Simulation summary

| compound | symmetry | case | theory | remark | result |
|---|---|---|---|---|---|
| ordered Sc0.5Al0.5N | P-4m2, tetragonal | - | HSE06 | - | calculated electronic band gap 3.4 eV |
| ordered Ga0.5Al0.5N | Pna21, orthorhombic | (010) face, 9.4 Å film | PBEsol | - | EA 3.5 eV |
| Hf2Ir2Co2InAl | P-4m2, tetragonal | cobalt-site rhodium, 1 in 8 | PET-OMat-S (machine-learned potential) | - | energy of substitution -0.9 eV |
| Cd5Hg3Se4Te4 | Pm, monoclinic | tellurium-site chlorine (site 1 of 4), 1 in 8 | PET-OMat-S (machine-learned potential) | - | energy of substitution -0.8 eV |
| PdZn5 | P-62m, hexagonal | neutral palladium vacancy defect, 36-atom cell, Pd-rich | MACE-MPA-0 (machine-learned potential) | - | formation energy 1.7 eV |
| Mg9Si5 | P63/m | Pb substituting for Mg (4-fold site), 1 in 18 | PBEsol | - | energy of substitution 1.3 eV |
| Mg7In2 | P-31m, trigonal | - | OFR2 | doubtful | density of states within about 0.2 eV of the Fermi energy 0.335 states/eV per atom |
| Ta2AlC | R3m, rhombohedral | (11-20) face, 6.1 Å film | r²SCAN+D3(BJ)-ATM+SOC | doubtful: it includes the strain energy of another functional's geometry | γ_surf 3.1 J m-2 |
| Ba3Cr2S6 | R-3c, rhombohedral | neutral barium self-interstitial, 44-atom cell | DD-RSH-CAM | not the ground state | calculated largest energy gap near the Fermi level 2.306 eV; calculated E_LUMO − E_HOMO 2.306 eV; total spin magnetic moment of the cell 26 μB; largest local magnetic moment (spin contribution) 3.748 μB |
| Sc4RuPd3 | P4/mmm, tetragonal | (110) face, 11.3 Å film | HISS | - | calculated electronic band gap 0.0 eV |
| Ag3BiSe4 | Pmn21 | neutral Ag vacancy (site 1 of 2), 32-atom cell | HSE06 | doubtful: the cells may differ in a second way, such as a distortion that only some of them made, so their differences needn't come from the stated change | density of states within about 0.4 eV of the Fermi energy 0.415 states/eV per atom |
| LaScZn2 | P4/mmm, tetragonal | - | r²SCAN+SOC | - | ΔHf -0.3 eV per atom |